Calculated properties

Si dangling bond back-bonded to two Si and one O near the SiO$_2$/Si(001) interface, 1.2 Å into the Si from interface 1, total charge 0, reaction: Si-H + HCl → Si-Cl + H2 by HISS + transition-state theory with a kT/h prefactor (remark: one path at one site in one model; not checked against measurements) -> common logarithm of the zero-point-corrected back-reaction rate in s⁻¹ at 125 °C -17.8, common logarithm of the zero-point-corrected back-reaction rate in s⁻¹ at 400 °C -5.0